Calculated properties

According to r2SCAN, an O atom (bonded to 3 Ga; 2.55 Å from the defect) at interstitial H (charge -1; as H on metal; nearest metals Ga at 1.6 Å, Ga at 1.7 Å, Ga at 2.7 Å, Ga at 3.1 Å and Ga at 3.1 Å) in amorphous In-Ga oxide (In:Ga = 1:5) (remark: not checked against measurements; a learned potential made the glass; usually not the lowest form at this charge; without the cell's charged background, about 0.2 eV higher per unit of positive charge; with the core hole its sign may differ) has an initial-state O 1s binding energy relative to the average for oxygen in the defect-free film of -0.39 eV and an initial-state oxygen 1s core-electron binding energy minus that of the same atom without the defect of -0.26 eV.
At the DD-PBE0 on HSE06 geometries level, Fe on Ga's site next to interstitial Li in wurtzite GaN in P63mc (charge 0, spin 2, about Cs symmetry) shows a total spin population on the Fe atoms of 3.58 electrons, a total spin population on the Ga atoms of 0.08 electrons, a total spin population on the Li atoms of 0.00 electrons and a total spin population on the N atoms of 0.34 electrons.
According to HISS, a carbon-on-oxygen substitution (CO) in HfO4Zr in Pc, no. 7 (O site, 2 Hf + 2 Zr neighbours at a mean 2.19 Å, net moment 1 μB at charge -1 and 0 μB at charge -2) (remark: one charge is never the lowest (negative U); such values missed their lab check) has a vertical PL energy, conduction band electron captured by the defect at q = -1 of 1.74 eV and an optical ionization energy (vertical) for electron detrapping from charge -2 of 3.95 eV.
According to harmonic transition-state theory on optB88-vdW//rev-vdW-DF2, formation of cyclo[CCH(O)CH2CH2CCHCH2CH2]* and H* from cyclo[CCH(O)CH2CH2CHCHCH2CH2]* on the Rh(100) facet (remark: the same calculation in rev-vdW-DF2 missed its lab check on barriers) has a 200 °C forward rate constant, log10(k/s⁻¹) of 10.7, a 300 °C forward rate constant, log10(k/s⁻¹) of 11.1, a 400 °C forward rate constant, log10(k/s⁻¹) of 11.4 and a common logarithm of the rate constant of the back reaction in s⁻¹ per site, at 300 °C and unit coverages of 7.6.
According to r2SCAN with a full core hole, an O atom (neighbours Ga at 1.88 Å (which has 4 O), Ga at 1.98 Å (4 O), In at 2.04 Å (5 O)) in amorphous InGaZnO4 of low density (5.53 g/cm³) (defect-free, quenched sample 6, 1 eV broadening, energy scale calibrated to ZnO's measured peak) (remark: not checked against measurements; a learned potential made the glass) has an O K-edge XANES peak height (absolute cross section, peak 1 of 3) of 1.06 Mb, an O K-edge XANES peak height (absolute cross section, 2nd of 3 peaks) of 0.84 Mb and a photoabsorption cross-section σ at the 3rd of 3 O K-edge peaks of 0.44 Mb.
At the DD-PBE0 on HSE06 geometries level, Ge on Al's site next to S on N's site in wurtzite AlN in P63mc (charge +1, spin 1/2, about Cs symmetry, nucleus: Ge with 3 N at 1.90 to 1.91 Å and 1 S at 2.34 Å, part of the defect and with the most spin) (remark: this charge is never the stable one; the isotropic part lacks core polarization) shows a ⁷³Ge Fermi contact hyperfine interaction of -309 MHz and a ⁷³Ge axial hyperfine parameter b (defined by A∥ = a + 2b) of -17.4 MHz.
At the collision-limit rate theory on PBE0-D3(BJ)//ωB97X-D3(BJ) level, the reaction of Hf(OH)F3 with H2O to form Hf(OH)2F2 and HF in the gas phase (remark: the same calculation in ωB97M-V missed its lab check on rates; no saddle was found, and the real rate may be far lower) shows an upper limit to log₁₀ k at 100 °C (high-pressure limit, k in cm³ molecule⁻¹ s⁻¹) of -15.5, an upper limit to log₁₀ k at 200 °C (high-pressure limit, k in cm³ molecule⁻¹ s⁻¹) of -14.1, an upper limit to log₁₀ k at 300 °C (high-pressure limit, k in cm³ molecule⁻¹ s⁻¹) of -13.1 and an upper limit to log₁₀ k at 400 °C (high-pressure limit, k in cm³ molecule⁻¹ s⁻¹) of -12.4.
At the harmonic transition-state theory on RPBE//rev-vdW-DF2 level, the reaction CH3OH* + O* → CH3O* + OH* on Mo(110) precovered with 10.7 O per nm² (1.12 nm² cell) (remark: the layer rearranges into a lower form than its reference; the layer has a lower arrangement that the search missed; the layer rearranges into a higher form than its reference, and a lower one may exist) shows a common logarithm of the rate constant of the back reaction in s⁻¹ per site, at 300 °C and unit coverages of 1.9.
According to binary-encounter-Bethe (BEB) theory on G0W0 levels//ωB97X-D3(BJ), gaseous In(allyl)Me2 (name: (allyl)dimethylindium) (remark: not checked against measurements) has an electron energy at the ionization cross section maximum of 71 eV.
At the TASK level, oxygen vacancy near the interface of silicon (001) with HfSiO4 (1.2 Å deep in amorphous HfSiO4, measured from interface 2, the lower (001) face of Si, at a site with 1 Hf and 1 Si nearest neighbours) (remark: one site in one model; not converged with the cell's size; a lower structure may be missing; the same calculation in HSE06 missed its lab check) shows an effective electron correlation energy, U_eff, of the defect in charge state +1 of -0.42 eV.
According to PBEsol, (Bi, Na) co-doped SrZrO3 perovskite (1 Bi and 1 Na on Sr sites per 8 f.u.) (relaxed to zero stress, lowest-energy configuration sampled, SG P1) (remark: not checked against measurements; functionals give different space groups) has a theoretical E_g of 3.54 eV.
According to ωB97X-D3(BJ), the gas-phase reaction MoO2(acac)2 + cyclo[NHSiH2NHSiH2] → MoO2(NHSiH2NHSiH2OC(CH3)(CHC(O)(CH3)))(acac) (second reactant: a molecular model of a silazane ring of two Si; surface modeled: silicon nitride; acac: acetylacetonate) has a Hirshfeld (stockholder) charge of molybdenum in the product of 0.92 e and a net atomic charge on the product's reaction-site Si from Hirshfeld population analysis of 0.41 e.